DFT results

ordered GeS0.5Se0.5, nanosheet, strained +1% along both in-plane axes
functional: GGA-PBEsol
ionization energy: 4.55 eV

PbS, sheet
functional: HSE06@PBE
ionization energy: 4.60 eV

Zn3CoBr8, nanosheet
functional: revTPSS
ionization energy: 6.62 eV

Cd2SSe, sheet
functional: revTPSS
remark: doubtful
ionization energy: 5.05 eV

GeP, sheet
functional: GGA-PBEsol
ionization energy: 5.64 eV

MoS2, sheet
functional: HSE06@PBE
remark: doubtful: the step to a band edge, which was taken from another method's bands, may not hold here
ionization energy: 6.12 eV

ordered SnS1.5Se0.5, nanosheet
functional: r2SCAN meta-GGA
ionization energy: 6.53 eV

MgB2H8, nanosheet
functional: r2SCAN meta-GGA
ionization energy: 8.97 eV